amorphous InGaZnO4 cooled from the melt at 270 K/ps, O atom (bonded to 3 In and 1 Ga at 1.89 to 2.32 Å), no defects, quench #6 by HSE06 on r2SCAN geometries (remark: such values missed their lab check; a learned potential made the glass) => ¹⁷O quadrupole coupling constant (C_Q) -4.28 MHz
Ge(100)-(2×1), with one H on each dimer atom, reaction Ge-H* + SnCl4 → Ge-Cl* + SnHCl3, 1.28 nm² cell by HSE06-D3(BJ)//r2SCAN+rVV10 (remark: not checked against measurements) => E(adsorbed products) − E(separated reactants) -0.60 eV, ΔE, separated reactants → separated products -0.12 eV, product desorption energy 0.48 eV
gas-phase dissociation InH3(SMe2) → InH3 + Me2S by B2GP-PLYP-D3(BJ)//ωB97X-D3(BJ) (remark: not checked against measurements) => ΔE_diss(0 K) 0.70 eV
HfSi2 (Cmcm), Hf on Si's site, the 4c Si site whose nearest neighbor is Si at 2.58 Å by r2SCAN + dilute-defect thermodynamics (remark: not checked against measurements) => low-T effective defect formation energy, E_f^eff, for the on-stoichiometry crystal 4.59 eV
bare tungsten(110), reaction Mo(NMe2)4 → Mo(NMe2)3* + NMe2* (Mo(NMe2)4 = tetrakis(dimethylamido)molybdenum) at a full inhibitor layer of acetic acid (bound by AcOH → C2H3O2* + ½ H2; 7.4 per nm²), less one molecule per cell,, A = 1.48 nm² per cell by rev-vdW-DF2//r2SCAN+rVV10 (remark: not checked against measurements; from a constrained structure, not a true saddle; the inhibitors move aside, over an unknown barrier) => transition-state level, with the zero of energy at the separated reactants 4.03 eV, transition-state energy relative to the adsorbed state 4.41 eV, shift of the transition-state energy by the inhibitor, inhibited less uninhibited surface, each at its best site 8.26 eV
beta-Si3N4, complex of a Ge substitutional on Si and a C substitutional on Si, q = 0, point group Cs by DFT-r2SCAN => average C–N bond length over 4 bonds to the defect C 1.533 Å, net integrated spin magnetization 0 μB
clean (-111) surface of monoclinic HfO2, ordered monolayer of the phosphonic acid C11H23O3P (R-PO(OH)2 → RPO3H* + H*, R = undec-10-enyl, H* on a surface anion) by rev-vdW-DF2 (remark: not checked against measurements; a small difference, which magnifies errors; at one density or more, a proton has passed between the heads, so the equation gives their average form; at one density or more, protons moved, so the layer isn't quite the equation's product) => energy change per molecule added on taking the packing density from 2.29 to 4.58 per nm² (negative if energy is released) -2.4 eV
α-Al2O3 (No. 167), C substitutional on O, charge 0, C2 symmetry, local vibrational mode: the only one by RPBE at r2SCAN's lattice (remark: its lab check passed, but had no case like this; may lie within the host's longitudinal optical band) => harmonic vibrational wavenumber 912 cm-1
amorphous indium gallium zinc oxide with an atomic ratio of In:Ga:Zn = 10:1:1, In atom (bonded to 6 O; 3.31 Å from the defect) at an O vacancy holding one H (charge -1; as H on metal; the missing O was bonded to 3 In; nearest metals In at 2.1 Å, In at 2.2 Å, In at 2.4 Å, Ga at 2.9 Å and In at 3.5 Å) by DFT-r2SCAN (remark: not checked against measurements; a learned potential made the glass; it may ionize in a larger cell; metals trap two of the electrons, and in HSE06 such forms are almost never as stable as charge +1; includes a lasting rearrangement of the glass; without the cell's charged background, about 0.2 eV higher per unit of positive charge; with the core hole its sign may differ) => initial-state In 1s core-level binding energy shift relative to the In average in the defect-free film -0.48 eV, In 1s binding energy shift without final-state effects, relative to the same atom in the absence of the defect 0.09 eV
gas-phase reaction Hf(iBu)Cl3 → HfHCl3 + Me2C=CH2 by transition-state theory on PBE0-D3(BJ) (remark: not checked against measurements; the saddle lies below the separated products) => decadic logarithm of k∞ in s⁻¹ at a temperature of 200 °C 1.3, decadic logarithm of k∞ in s⁻¹ at a temperature of 300 °C 3.4, decadic logarithm of k∞ in s⁻¹ at a temperature of 400 °C 4.9
cleavage of the Ge–Si bond by aqueous OH⁻ in the Ge(SiH3)3-SiH3 cluster model of SiGe, 3 additional explicit water molecules, 1 M etchant, direct pathway without adduct formation by ωB97M-V/SMD//B3LYP-D4 (remark: this method missed its lab check) => free energy of the pre-reaction complex with respect to the isolated reactants at 25 °C 32.3 kJ/mol, Gibbs energy with respect to the infinitely separated reactants of the intermediate with the bond cleaved and a new group attached to the centre at 25 °C 120.9 kJ/mol, ΔG of TS2 vs. separated reactants (H transfer, 25 °C) 133.6 kJ/mol, free energy of the product complex with respect to the isolated reactants at 25 °C 40.5 kJ/mol
initial complex formed between WOCl4 and SiF2 in the gas phase en route to the insertion product WO(SiClF2)Cl3, 2S+1 = 1 by ωB97X-D3(BJ) => relative entropy at 298 K and 1 bar (vs. separated reactants) -153.5 J/(mol K), W–F bond length (additional bond between the reactants) 2.36 Å, Mayer bond order of the additional W–F bond between the two reactants 0.19, overall charge on the first reactant's atoms by Hirshfeld (stockholder) partitioning 0.06 e
a 5-atom Pd cluster on α-cristobalite SiO2(101) with 4.9 single silanols per nm², lowest form found, unreacted with the surface by rev-vdW-DF2 (remark: the same calculation in r2SCAN+rVV10 missed its lab check; may include a change of the surface itself; a cluster changed between flat and heaped in this method; the flat form isn't level) => binding energy per atom relative to isolated adatoms (positive = bound) 0.96 eV, energy required to detach a single atom from the cluster onto the bare surface as an isolated adatom 1.40 eV, energy per atom relative to the bulk metal 1.91 eV, binding energy per atom relative to free atoms (positive = bound) 2.11 eV
appearance of F⁺ from gaseous CF3CH2CHF2 under electron impact (co-products: CHF2CH2CF2 + 2 e⁻), parent molecule: 1,1,1,3,3-pentafluoropropane by PBE0-D3(BJ)//ωB97X-D3(BJ) => thermochemical threshold at 0 K 22.65 eV
gaseous VI, name: vanadium monoiodide by CCSD(T)//ωB97X-D3(BJ) (remark: not checked against measurements; a ground state's spin is unsure; probably a little low, as the bonds to iodine come out too short) => vertical detachment energy of the anion 1.42 eV
wurtzite AlN with 8.33% Ca and 8.33% Hf on the cation sublattice, (0001) thin film under -2% biaxial strain, one quasirandom Al40Ca4Hf4N48 supercell, monodomain state by r2SCAN+rVV10 (remark: this method missed its lab check) => out-of-plane d33,f of a substrate-clamped film 3.74 pm/V
vacuum-separated Hf0.5Zr0.5O2 (111) slab containing 2 cation planes and constructed from the non-centrosymmetric orthorhombic structure (space group Pca2_1), polar along c, Hf and Zr ordered in alternate layers, positive face carrying 1 extra OH⁻ and negative face 1 extra H⁺ per 45 Å² by HSE06 on r2SCAN+rVV10 geometries (remark: not checked against measurements; sensitive to the arrangement of H; the k-mesh can miss a band edge) => depth of the bulk conduction band minimum below the vacuum level of the positive polar face 2.01 eV, χ (bulk CBM, P⁻ surface) 1.60 eV
the reaction CHOH* → COH* + H* on Pt(111) by harmonic transition-state theory on RPBE//rev-vdW-DF2 => log10(k1/s⁻¹), forward step, T = 200 °C 8.1, log10(k1/s⁻¹), forward step, T = 300 °C 8.9, log10(k1/s⁻¹), forward step, T = 400 °C 9.6, log10 of the reverse rate constant in s⁻¹ at 300 °C, per site at unit coverages 2.7
amorphous In-Ga-Zn oxide (In:Ga:Zn = 2:1:3), O atom (bonded to 1 In, 1 Ga and 2 Zn; 3.05 Å from the defect) at interstitial H (charge -1; as a hydroxyl; nearest metals Zn at 2.4 Å, Zn at 2.5 Å, In at 2.6 Å, In at 2.6 Å and In at 2.7 Å) by HSE06 on r2SCAN geometries (remark: such values missed their lab check; a learned potential made the glass; metals trap two of the electrons, and in HSE06 such forms are almost never as stable as charge +1; includes a lasting rearrangement of the glass) => ¹⁷O quadrupole coupling constant (C_Q) 3.51 MHz
zirconium vacancy at the silicon-terminated (010) face of ZrSi in the CrB structure, unreconstructed surface, lowest-energy termination by r2SCAN + transition-state theory with r2SCAN vibrations (remark: this method missed its lab check on pure metals' adatoms; uses lower magnetic states in which it wasn't relaxed) => log10 of the single-defect diffusivity in the [001] direction in cm² s⁻¹ at 300 °C -25.5, log10 surface mass diffusivity δD [cm³/s], stoichiometric crystal, [001] direction, 100 °C -73.8, log10 surface mass diffusivity δD [cm³/s], stoichiometric crystal, [001] direction, 300 °C -50.7, log10 surface mass diffusivity δD [cm³/s], stoichiometric crystal, [001] direction, 400 °C -44.4
O vacancy with added 2 H near the interface of amorphous HfO2 on monolayer WSe2, distance from interface 1 into the amorphous HfO2: 2.0 Å by HSE06+D3(BJ) (remark: one site in one model; the defect moves or rebonds away from this site; includes a wider rearrangement of the stack; a lower structure may be missing; not checked against measurements) => passivation reaction energy (negative if exothermic) exchanging atoms with H2 molecules (Fermi level at mid-gap of monolayer WSe2) -0.56 eV
wurtzite AlN with 16.7% B and 16.7% Lu on the cation sublattice, fully relaxed, single Al32B8Lu8N48 SQS, single domain by DFT-r2SCAN (remark: the same calculation in r2SCAN+rVV10 missed its lab check) => piezoelectric modulus d33 9.2 pm/V, piezoelectric modulus d31 -3.8 pm/V, piezoelectric modulus d15 -2.0 pm/V, film piezoelectric modulus d33,f under substrate clamping, along c 5.97 pm/V
La-substituted rutile TiO2 with interstitial hydrogen (8-f.u. supercell, 2 La_Ti, 2 H_i), lowest-energy config. found, stress = 0, SG P-1, ideal rutile axes a ≤ b by PBEsol on r2SCAN+rVV10 geometries (remark: not checked against measurements; the rutile cell is probably only metastable; the rutile cell is partly reconstructed) => ⟨Z*aa⟩ of O -2.52 e, mean Born effective charge Z*bb of O -2.61 e, mean Z*cc(O) -2.94 e, ⟨Z*aa⟩ of H 0.83 e, mean Born effective charge Z*bb of H 0.46 e, mean Z*cc(H) 0.34 e
GaN:Ca,Zr (25 and 25 cat%, respectively), layered hexagonal structure with the layers fixed flat, cell and ions relaxed to zero stress, single Ga24Ca12Zr12N48 SQS cell by r2SCAN+rVV10 (remark: not checked against measurements) => lattice parameter a 3.608 Å, cell length c 4.704 Å
an isolated pair of neutral Kr and Os atoms, lowest electronic state found, head-on collision, by centre-of-mass energy by scalar-relativistic CCSD(T) (remark: not checked against measurements; lacks spin-orbit coupling, which matters here; less sure, as one determinant describes the pair poorly) => internuclear separation at closest approach for E = 3 eV 2.064 Å
HCN on the Si-terminated IrSi(011) surface (axes b < a < c) by detailed balance with unit sticking on RPBE//rev-vdW-DF2 (remark: the same calculation in rev-vdW-DF2 missed its lab check on binding energies) => log10(k_des/s⁻¹) at 200 °C 10.4, log10(k_des/s⁻¹) at 300 °C 11.5, log10(k_des/s⁻¹) at 400 °C 12.3
the aqueous cleavage of the Si-N bond of Si(NHSiH3)2(OH)-NHSiH3 (a cluster model of silicon nitride) by water (helped by H2SO4), 3 further explicit waters, etchant at 1 mol/L, its parts already together, associative path by B3LYP-D4/C-PCM (remark: this method missed its lab check; ωB97M-V's Si-N barriers are far below those from measured etch rates) => Gibbs free energy at 25 °C of the upper point relative to the lower point (points taken from the ωB97M-V barrier) 38.3 kJ/mol
Al3Zr (I4/mmm), randomly placed Al vacancies, D023 structure, 2.9 per 100 lattice sites, or 4% of the Al sites, atoms at rest, averaged over directions by LDA + Kubo-Greenwood on PBEsol geometries (remark: not checked against measurements) => residual electrical resistivity 55.4 μΩ-cm, ρ_res/c (c = defect concentration) 19 μΩ cm per % of sites
interstitial O near the interface of amorphous Al2O3 on amorphous InGa3Zn2O8, 1.6 Å into the amorphous InGa3Zn2O8 from interface 2, bonded to 1 O at charge +2, bonded to 2 Ga + 1 Zn at charge -2 by DFT-r2SCAN (remark: one site in one model; includes a wider rearrangement of the stack; the same calculation in HSE06 missed its lab check) => effective correlation energy U_eff at charge state 0 0.53 eV, effective correlation energy U_eff at charge state -1 -0.64 eV
H-passivated Si(100)-2×1 with each dimer atom bonded to one H, reaction Si-H* + hexyne → Si-(hexyne·H)* (hexyne = 3-hexyne), in-plane cell area 1.18 nm², pressure of the gas 10 Pa by transition-state theory on ωB97M-V//r2SCAN+rVV10 (remark: r2SCAN+rVV10 missed its lab check on sticking probabilities; a higher saddle may lie on the way; an unconfirmed saddle) => Arrhenius activation energy of the surface reaction starting from the adsorbed state at 250 °C 1.78 eV, lg(k/s⁻¹) for the reaction starting from the adsorbed state, 250 °C -5.8, log10(k_rev/s⁻¹) at 250 °C -19.0, log10 of the reaction probability per surface collision at 250 °C -18.8
amorphous indium gallium zinc oxide with an atomic ratio of In:Ga:Zn = 4:2:3, 96 O atoms, no defects, quench #1 by r2SCAN with semicore states (remark: such values missed their lab check; a learned potential made the glass) => average absolute nuclear quadrupole coupling constant C_Q of ¹⁷O across all sites 3.32 MHz, mean abs(C_Q) of ¹⁷O (37 sites, O–metal CN = 3) 4.67 MHz, mean abs(C_Q) of ¹⁷O (59 sites, O–metal CN = 4) 2.47 MHz
O_i defect in amorphous In-Ga-Zn oxide, cation ratio In:Ga:Zn = 5:1:3, at a site where it rests at charge 0 as a peroxide ion, with O bonded to In at 2.17 Å, In at 2.21 Å, and O bonded to Zn at 2.00 Å, Zn at 2.07 Å, Zn at 2.19 Å, Fermi level at the conduction band minimum, against ½O2 by DD-PBE0 (remark: a learned potential made the glass; not checked against measurements, and a related check on crystals missed; one site in one model) => charged-state formation energy (q = 0) 0.82 eV, charged-state formation energy (q = -2) -1.66 eV